Simulation summary

F-modified Si(100) (13.5 F nm⁻² added to the bare p(2×2) buckled-dimer reconstruction), one impact of a neutral 50 eV Ar atom, incident at 55° from the normal, on a line that passes 1.98 Å from F 1.0 Å above the top and 0.81 Å from F 0.9 Å above the top, slab at 0 K by r2SCAN molecular dynamics (remark: one trajectory, not a mean) => closest approach d_min of the incident particle to any F atom 1.46 Å, closest approach d_min of the incident particle to any Si atom 1.73 Å, maximum recoil energy E_r,max of Si slab atoms 5.10 eV, maximum recoil energy E_r,max of F slab atoms 21.67 eV